Calculated properties

| Compound | Space group | Case | Theory | Remark | Result |
|---|---|---|---|---|---|
| zircon-type ZrSiO4 | - | N_O, spin state with total moment 0 μB for defect charge +1 and 1 μB for defect charge 0 | HSE | one charge is never the lowest (negative U); the same atoms are lower as another defect; a lower electronic state was found; one vibration describes it poorly; such values missed their lab check | HR factor, q = +1, starting at the q = 0 geometry 26; effective vibrational quantum ħΩ at charge +1 along the generalized coordinate Q between charge states +1 and 0 79 meV; HR factor, q = 0, starting at the q = +1 geometry 120; effective vibrational quantum ħΩ at charge 0 along the generalized coordinate Q between charge states +1 and 0 38 meV |
| θ-Al2O3 | C2/m | N on O's site, on the O site with 3 Al neighbours at a mean 1.83 Å, net spin 0 μB at charge +3 and 1 μB at charge +2 | DD-r2SCAN | it has rearranged away from the named sites; the same atoms are lower as another defect; a lower electronic state was found; one vibration describes it poorly; such values missed their lab check | HR factor, q = +3, starting at the q = +2 geometry 27; effective vibrational quantum ħΩ at charge +3 along the generalized coordinate Q between charge states +3 and +2 78 meV; HR factor, q = +2, starting at the q = +3 geometry 93; effective vibrational quantum ħΩ at charge +2 along the generalized coordinate Q between charge states +3 and +2 60 meV |
| bixbyite indium(III) oxide | - | Zn_In–v_In pair, on In bonded to 6 O at 2.18 Å on average and In bonded to 6 O at 2.19 Å on average, magnetization 0 μB per cell at charge -2 and 1 μB per cell at charge -3, not the lowest-energy form at charge -2 | HISS | one charge is never the lowest (negative U); a lower electronic state was found; the pair isn't bound at some charges; one vibration describes it poorly; from an extrapolated curve; such values missed their lab check | HR factor, q = -3, starting at the q = -2 geometry 140 |
| wurtzite ZnO | P63mc | P on O's site, net spin 0 μB at charge +1 and 1 μB at charge 0 | r²SCAN | one charge is never the lowest (negative U); the spin is unsure; a lower electronic state was found; one vibration describes it poorly; such values missed their lab check | HR factor, q = +1, starting at the q = 0 geometry 10; effective vibrational quantum ħΩ at charge +1 along the generalized coordinate Q between charge states +1 and 0 37 meV; effective vibrational quantum ħΩ at charge 0 along the generalized coordinate Q between charge states +1 and 0 31 meV |
| α-quartz silica | P3_221, No. 154 | F_O–v_O pair, total magnetization (μB): 0 for q = +3, 1 for q = +2, metastable minimum for q = +2 | HSE | one charge is never the lowest (negative U); the pair isn't bound at some charges; an unsure charge correction; one vibration describes it poorly; from an extrapolated curve; such values missed their lab check | HR factor, q = +2, starting at the q = +3 geometry 180 |
| Si (silicon) | - | B_Si–C_i pair, spin state with total moment 0 μB for defect charge +1 and 1 μB for defect charge 0 | HISS | one vibration describes it poorly; such values missed their lab check | HR factor, q = +1, starting at the q = 0 geometry 5.1; effective vibrational quantum ħΩ at charge +1 along the generalized coordinate Q between charge states +1 and 0 47 meV; effective vibrational quantum ħΩ at charge 0 along the generalized coordinate Q between charge states +1 and 0 48 meV |
| anatase titanium dioxide | - | v_Ti, total magnetization (μB): 2 for q = 0, 1 for q = -1, metastable minimum for q = 0 | DD-r2SCAN | one charge is never the lowest (negative U); one vibration describes it poorly; from an extrapolated curve; such values missed their lab check | HR factor, q = 0, starting at the q = -1 geometry 67 |
| GaN (gallium nitride) | - | F_N–H_i pair, spin state with total moment 0 μB for defect charge +3 and 1 μB for defect charge +2 | DD-r2SCAN | one charge is never the lowest (negative U); the pair isn't bound at some charges; one vibration describes it poorly; from an extrapolated curve; such values missed their lab check | HR factor, q = +2, starting at the q = +3 geometry 33 |
| rutile tin dioxide | - | v_Sn, total magnetization (μB): 0 for q = 0, 1 for q = -1, metastable minimum for q = 0 | HISS | the same atoms are lower as another defect; a lower electronic state was found; one vibration describes it poorly; such values missed their lab check | HR factor, q = 0, starting at the q = -1 geometry 26; effective vibrational quantum ħΩ at charge 0 along the generalized coordinate Q between charge states 0 and -1 85 meV; effective vibrational quantum ħΩ at charge -1 along the generalized coordinate Q between charge states 0 and -1 37 meV |
| InP (indium phosphide) | - | P_i, spin state with total moment 0 μB for defect charge +1 and 1 μB for defect charge 0 | DD-r2SCAN | a lower electronic state was found; one vibration describes it poorly; such values missed their lab check | HR factor, q = +1, starting at the q = 0 geometry 55; effective vibrational quantum ħΩ at charge +1 along the generalized coordinate Q between charge states +1 and 0 14 meV; effective vibrational quantum ħΩ at charge 0 along the generalized coordinate Q between charge states +1 and 0 13 meV |